Simulation summary

Calculations on Pt2HfS6 in R-3, #148 with r2SCAN+D3(BJ) yield a calculated smallest direct gap of 1.613 eV. Calculations on SrBa2O3 in Immm, #71 with DFT-LDA yield a calculated smallest direct gap of 2.058 eV. Calculations on cubic CaSiO3 perovskite in Pm-3m, #221 with HSE yield a calculated smallest direct gap of 6.982 eV. With r²SCAN, we obtain for AgPN2 in I-42d, #122 (at p = 16 GPa) a calculated smallest direct gap of 3.421 eV. With HSE, we obtain for IrSrCsH6 in F-43m, #216 (fixed CsBaIrH6 cell) a calculated smallest direct gap of 4.223 eV. Calculations on Al4InP4As in R3m, #160 with HISS yield a calculated smallest direct gap of 3.228 eV. Calculations on Al2BAs3 in I-4m2, #119 with DFT-LDA yield a calculated smallest direct gap of 0.946 eV. With vdW-DF-C09, we obtain for Ca3Sr3GeO8 in C2/m, #12 ((001)-plane biaxial strain: +3%, cell clamped out of plane) a calculated smallest direct gap of 2.111 eV. With HSE, we obtain for ZnCdS2 in P-4m2, #115 (at p = 1 GPa) a calculated smallest direct gap of 2.608 eV. Calculations on Mg2H2O3 in P-3m1, #164 (under uniaxial strain of -2% in the [11-20] direction) with HSE06+D3 yield a calculated smallest direct gap of 5.849 eV, an energy relative to the unstrained cell of 2.395 meV/atom and a uniaxial stress, positive in tension of -4.305 GPa. With GW (G0W0 from HSE06), we obtain for PbRhTa in F-43m, #216 a calculated smallest direct gap of 2.164 eV. Calculations on wurtzite CdSe in P63mc (+2% biaxial strain in the (10-10) plane, other dimensions held) with HSEsol yield a calculated smallest direct gap of 1.332 eV, an energy relative to the unstrained cell of 8.267 meV/atom and a mean in-plane stress, positive in tension of 2.283 GPa. Experiment gives unstrained CdSe (P63mc) a band gap of 1.7 eV (300 K). With HSE, we obtain for InGeSbSe4 in R3m, #160 ([11-20], [0001] shear strain component = +2.25%) a calculated smallest direct gap of 0.259 eV. Calculations on BiN2F5 in Immm, #71 (fixed SbN2F5 cell) with r2SCAN+D3(BJ) yield a calculated smallest direct gap of 3.296 eV. Calculations on Zn2Be2STe3 in Pmm2, #25 with HSE12s yield a calculated smallest direct gap of 2.342 eV. With HSE, we obtain for SnCdPbS3 in P3m1, #156 ((0001) plane strained biaxially by +1.5%) a calculated smallest direct gap of 0.906 eV, an energy relative to the unstrained cell of 3.210 meV/atom and a mean in-plane stress, positive in tension of 1.433 GPa. With DD-PBE0, we obtain for AlIn4PAs4 in Imm2, #44 (at p = 4.5 GPa) a calculated smallest direct gap of 1.058 eV. With DD-r2SCANH, we obtain for LuLaCdSiO6 in R3, #146 a calculated smallest direct gap of 6.591 eV. With HSE, we obtain for Sc2Ba2O5 in C2/m, #12 a calculated smallest direct gap of 5.425 eV. Calculations on HgSe in Pnma, #62 with MS0 yield a calculated smallest direct gap of 0.336 eV. Experiment gives HgSe (F-43m) a band gap of 0.0 eV (zero-gap material). With rVV10, we obtain for 2H-WSe2 ([11-20], [0001] shear strain component = +1.5%) a calculated smallest direct gap of 1.414 eV. Experiment gives unstrained WSe2 (2H, P63/mmc) a smallest direct gap of 1.73 eV. Calculations on GaY2Sc3N6 in P3m1, #156 (fixed Sc3In2GaN6 cell) with HSE yield a calculated smallest direct gap of 3.573 eV. Calculations on KNbO3 in P4mm with LDA (VWN) yield a calculated smallest direct gap of 2.414 eV. Calculations on Fr2CuAgTiS4 in C222 (-1% uniaxial strain along [010]) with GGA-PBEsol yield a calculated smallest direct gap of 1.985 eV.